DFT results

With ωB97X-D3(BJ), we obtain for the pre-reaction complex for the gas-phase abstraction reaction AlH(CH3)2 + F → AlH(CH2)(CH3) + HF (doublet state) an interatomic distance R(C-H) for the bond cleaved during the reaction of 1.09 Å, a Mayer bond index of the C-H bond that the reaction cleaves of 0.95, a F-H internuclear distance for the bond formed in going from reactants to products of 3.00 Å and a Mayer bond index of the F-H bond that the reaction creates of 0.00.

Calculations on Ru on Zr's site in monoclinic ZrO2 (P21/c) (charge -3, spin 1/2, about C1 symmetry, nucleus: Zr with 7 O at 2.01 to 2.30 Å and 1 Ru at 2.79 Å, 2.79 Å from the atom with the most spin) with r2SCAN on HSE06 geometries (remark: not checked against measurements; this charge is never the stable one) yield a CQ(⁹¹Zr) of -18.5 MHz.

Calculations on an O atom (bonded to 1 In and 2 Ga; 3.66 Å from the defect) at interstitial H (charge -1; as H on metal; nearest metals Ga at 1.6 Å, Ga at 1.8 Å, Zn at 2.8 Å, Ga at 3.1 Å and In at 3.2 Å) in In-Ga-Zn oxide (amorphous, 1:4:1 metal atomic ratio) with HSE06 on r2SCAN geometries (remark: such values missed their lab check; a learned potential made the glass; usually not the lowest form at this charge) yield a ¹⁷O QCC (C_Q) of 5.68 MHz.

With HSE06, we obtain for a complex of added oxygen and a trivalent carbon center (back-bonded to three Si) near the interface in SiO2-covered polar-face 4H-SiC (1.0 Å inside 4H-SiC from interface 2, SiO2/4H-SiC on the (000-1) C face) (remark: one site in one model; the site was built around H, so may be tight; a lower structure may be missing; not checked against measurements) a defect passivation energy (products minus reactants) for a molecular O2 reservoir, with EF midway between the VBM and CBM of 4H-SiC of -0.94 eV and a passivation reaction energy (negative if exothermic) from H2O, releasing H2 (Fermi level at mid-gap of 4H-SiC) of 1.68 eV.

With HSE06 on r2SCAN geometries, we obtain for an In atom (with a share of the trapped electrons; neighbours O at 2.10, 2.15 and 2.24 Å; nearest metal In at 2.95 Å; 3.26 Å from the defect) at interstitial H (charge -1; as a hydroxyl; nearest metals Ga at 2.3 Å, In at 2.7 Å, In at 2.8 Å, In at 2.9 Å and In at 3.1 Å) in In-Ga-O in the amorphous phase (In:Ga at. ratio 3:1) (remark: such values missed their lab check, which had only other elements; a learned potential made the glass; metals trap two of the electrons, and in HSE06 such forms are almost never as stable as charge +1; includes a lasting rearrangement of the glass) a ¹¹⁵In nuclear quadrupole coupling constant (C_Q) of -290 MHz and an asymmetry ηQ of the quadrupole coupling tensor of 0.85.

Calculations on a C atom (bonded to 3 H and Ga; C-Ga 1.94 Å) of intact adsorbed GaMe3 on amorphous HfO2 with 6.7 F per nm² (coverage 0.84 per nm²) with r2SCAN ΔSCF on r2SCAN+rVV10 geometries (remark: not checked against measurements; one small patch, and a learned potential made the glass; the surface is metastable, as it has a lower form) yield a C 1s core-level shift relative to C bonded to 3 H and Ga in gas-phase GaMe3 of -0.81 eV, an initial-state part of the C 1s binding-energy shift relative to C bonded to 3 H and Ga in gas-phase GaMe3 of 0.34 eV and a final-state effect on the carbon 1s binding-energy shift relative to carbon bonded to 3 H and Ga in gas-phase trimethylgallium of -1.15 eV.

With harmonic transition-state theory on RPBE//rev-vdW-DF2, we obtain for scission of surface-bound Zn(C2H5)2 into surface-bound Zn(C2H5) and C2H5 on Mo(110) predosed with Br to 5.3 atoms/nm² (1.12 nm² surface supercell) (remark: the layer rearranges into a higher form than its reference, and a lower one may exist; may be too fast, as any rise to the separated fragments isn't counted) a log10 of the reactive sticking coefficient at 300 °C, neglecting site blocking by the layer of -9.9.

Calculations on the C_Si-Hf_Si associate in quartz (silicon(IV) oxide) (#154) (charge +1, spin 1/2, about C1 symmetry, nucleus: C with 3 O at 1.25 to 1.30 Å, part of the defect, 2.6 Å from the atom with the most spin) with DD-PBE0 on HSE06 geometries yield a ¹³C isotropic hyperfine parameter a_iso of -0.24 MHz, a dipolar part of the ¹³C hyperfine interaction, (A∥ − A_iso)/2 of 1.06 MHz and a Voronoi spin population of the atom of 0.000 electrons.

Calculations on the reaction Ir(acac)(CO)2(g) + B2H6(g) → Ir(s) + 3/2 C2H4(g) + 4 CO(g) + 1/2 H2(g) + 2 BH3(g) (acac: acetylacetonate) with optB88-vdW//rev-vdW-DF2 (remark: this method missed its lab check, putting depositions too far uphill) yield a ΔE_rxn (electronic) of 6.62 eV, a Gibbs free energy change at 200 °C for gaseous reactants and products each at 1 bar of 1.65 eV, a Gibbs free energy change at 300 °C for gaseous reactants and products each at 1 bar of 0.75 eV and a Gibbs free energy change at 400 °C for gaseous reactants and products each at 1 bar of -0.15 eV.

With PBEsol on HSE06 geometries, we obtain for the Be_C-O_C associate in diamond (carbon) (charge -1, spin 1/2, about Cs symmetry, nucleus: C with 4 C at 1.48 to 1.55 Å, 1.48 Å from the atom with the most spin, mean of 2 alike) a ¹³C isotropic hyperfine parameter a_iso of -20.8 MHz, a dipolar part of the ¹³C hyperfine interaction, (A∥ − A_iso)/2 of 1.19 MHz and a Voronoi spin population of the atom of 0.005 electrons.

With HSE06 ΔSCF on r2SCAN+rVV10 geometries, we obtain for a C atom (in C8H17Cu2N2; bonded to 3 H and C; C-C 1.51 Å) of the adsorbed product of the step O-H* + [Cu(iPr-amd)]2 → O-Cu2(iPr-amd)* + HiPr-amd (iPr-amd = N,N'-diisopropylacetamidinato) on hydroxylated α-Al2O3(0001) surface with 15.3 bridging OH groups per nm² (0.73 nm⁻² coverage) (remark: not checked against measurements; the product may have lower forms) a core-level C 1s binding-energy shift (relative to C bonded to 3 H and C in gaseous [Cu(iPr-amd)]2, C-C 1.53 Å) of 0.03 eV.

Calculations on a Mg_Ge center in diamond-cubic germanium (#227) (at the measured lattice, charge -1, spin 1/2, about Cs symmetry, nucleus: Mg with 4 Ge at 2.51 to 2.57 Å, part of the defect, 2.57 Å from the atom with the most spin) with HSE06 (remark: not fully relaxed; probably depends on the cell's size; sensitive to the k-mesh; the isotropic part lacks core polarization) yield an isotropic HFCC of magnesium-25 of 1.75 MHz and an anisotropic ²⁵Mg hyperfine coupling constant b (A∥ = a + 2b) of -2.24 MHz.

With RPBE//r2SCAN+rVV10, we obtain for the reaction H2O(g) → O(surface) + H2(g) on InP(110) slab, initially bare, with O surface coverage of 4.1 atoms per square nanometre (surface unit cell of 1.47 nm²) (remark: r2SCAN+rVV10 missed its lab check on metals; a rebuilt layer, which a real surface needn't reach) a ΔEr averaged over coverage from 0 to this value of -0.22 eV.

Calculations on a C atom (in C5H5Mg; bonded to H, 2 C and Mg; one of 5 alike) of reacted MgCp2 (turned into C10H10ClMg (with Cl from the slab, on Cl and Si)) on Cl-terminated Si0.5Ge0.5(100)-(2×1) (one Cl per dimer atom) (0.82 nm⁻² coverage) with r2SCAN on r2SCAN+rVV10 geometries (remark: one random arrangement of the alloy; other products may be lower) yield a ground-state partial charge on C from Bader analysis of -0.28 e, a net Bader charge of the core-ionized carbon atom, core-hole charge included of -1.29 e, a Bader electrons gained by the adsorbate upon core-hole creation (overestimates the charge transfer) of 0.13 and a peak-to-peak variation of the initial-state carbon 1s shift among like atoms of 0.10 eV.

With r2SCAN+rVV10//rev-vdW-DF2, we obtain for the reaction Ru(EtCp)2(g) + AlH(CH3)2(g) → RuAl(s) + 14/3 CH3CCH(g) + 5/12 C2H4(g) + 7/6 CH4(g) (remark: this method missed its lab check, putting depositions too far uphill) a ΔE_rxn (electronic) of 6.66 eV, a Gibbs free energy change at 200 °C for gaseous reactants and products each at 1 bar of 2.91 eV, a Gibbs free energy change at 300 °C for gaseous reactants and products each at 1 bar of 2.19 eV and a Gibbs free energy change at 400 °C for gaseous reactants and products each at 1 bar of 1.48 eV.

With HSE06, we obtain for Hg on Si's site in 4H-SiC (P63mc) (4H polytype, charge +1, spin 3/2, on the hexagonal site of Si, about C3v symmetry, nucleus: C with 4 Si at 1.88 to 1.89 Å, 2.88 Å from the atom with the most spin, mean of 6 alike) a ¹³C hyperfine tensor eigenvalue with the smallest absolute value of 2.15 MHz, a middle principal component of the carbon-13 HFC tensor (ordered by magnitude) of 2.26 MHz, a largest-magnitude principal component of the carbon-13 HFC tensor of 6.91 MHz and a core contribution to A_iso(¹³C) of -1.63 MHz.

Calculations on SrHfO3 (perovskite, 8 f.u. cell, 1 Na in place of Sr, 1 F in place of O) (lowest-energy configuration found, zero stress, space group Pm, pseudocubic axes a ≤ b ≤ c, single-domain response at 0 K and constant strain) with r2SCAN+rVV10 with PBEsol's Born charges and ε∞ (remark: not checked against measurements) yield a ΔD/(ε0 ΔE) along a between E = ±1 MV/cm of 27.4, a field-induced polarization along a at 1 MV/cm (stiffer sense) of 2.31 μC cm⁻² and an energy-storage density W at E = 1 MV/cm (E ∥ a, stiffer sense) of 1.13 J/cm³.

With HSE06-D3(BJ)//r2SCAN+rVV10, we obtain for a neutral In atom on Si's site in H-covered Si(001)-2×1, strained by −1.5% in its plane (2.29 nm² cell) (remark: its electronic state is in doubt; its k-points omit Γ, so the gap may be too wide) a computed gap of the thin slab with its surface states (with In in the third atomic layer (between the dimer rows)) of 0.45 eV, a highest occupied level of the slab (with In in the third atomic layer (between the dimer rows), relative to vacuum) of -5.22 eV, a lowest unoccupied level of the slab (with In in the third atomic layer (between the dimer rows), relative to vacuum) of -4.77 eV, a computed gap of the thin slab with its surface states (with In in the third atomic layer (under a dimer row)) of 0.45 eV, a highest occupied level of the slab (with In in the third atomic layer (under a dimer row), relative to vacuum) of -5.26 eV and a lowest unoccupied level of the slab (with In in the third atomic layer (under a dimer row), relative to vacuum) of -4.81 eV.

Calculations on Ni in hcp Ru at the symmetric tilt grain boundary with boundary plane (20-21) and rotation axis [1-210] (1 solute atom per 0.72 nm²) with r2SCAN (remark: only its sign was checked against measurements; the host has moments that may be an artifact) yield a Rice-Wang ΔW_sep per solute, most favorable free-surface site on either side of the fracture (< 0 embrittling) of -0.35 eV and a ΔW_sep per unit area with the solute on its preferred fracture surface, at the most stable site of -0.08 J/m2.

Calculations on OH adsorbed at the bare (001) face of monoclinic WO3 (molecular adsorption, coverage 0.92 nm⁻²) with rev-vdW-DF2//r2SCAN+rVV10 (remark: not checked against measurements) yield an E_ads (negative for stable adsorption) of -1.11 eV.

Calculations on the gas-phase reaction Ru(EtCp)(dmpd) + Si(NH2)4 → Ru(dmpd)(NH2) + Si(NH2)3(cyclo[C(CH2CH3)CHCHCHCH]) (second reactant: a molecular model of an amino group; surface modeled: silicon nitride; dmpd: 2,4-dimethylpentadienyl) with ωB97M-V//ωB97X-D3(BJ) (remark: not checked against measurements; another of the model's groups binds in the highest saddle, which may lie too low; a lower saddle may exist) yield a singlet TS enthalpy at 298 K with respect to the isolated reactants (step 1 of 2) of 194.4 kJ mol⁻¹.

With optB88-vdW on rev-vdW-DF2 geometries, we obtain for an ordered monolayer of the alcohol C8H18O (R-OH → RO* + H*, R = octyl, H* on a surface anion) on bare rutile SnO2(110) (3.11 molecules per nm², 2 per cell) (remark: not checked against measurements; sensitive to the slab's thickness) a monolayer formation energy per molecule from the uncoated substrate and the vapor (negative values favorable) of -2.59 eV.

With HSE06, we obtain for Ag on Ga's site in beta-Ga2O3 (C2/m) (charge +1, spin 1/2, on the Ga site with 6 O at a mean 2.00 Å, about C1 symmetry, nucleus: O with 2 Ga at 1.87 to 2.00 Å and 1 Ag at 2.00 Å, 3.23 Å from the atom with the most spin) a ¹⁷O principal hyperfine coupling constant (smallest in magnitude) of -4.89 MHz, an intermediate-magnitude principal value of the ¹⁷O hyperfine tensor of -5.10 MHz, a ¹⁷O principal hyperfine coupling constant (largest in magnitude) of -35.2 MHz and a core-polarization contribution to the ¹⁷O isotropic hyperfine coupling constant of 8.05 MHz.

Calculations on bare Si(111)-(2×2) with adatoms and rest atoms, with adsorbed OH (molecular adsorption, coverage 0.65 nm⁻²) with r2SCAN+rVV10 (remark: the gap nearly closes, so it's sensitive to the cell and method; some Bader basins are ill defined) yield a total Bader charge summed over the adsorbate atoms, net of nuclear charge of -0.83 e.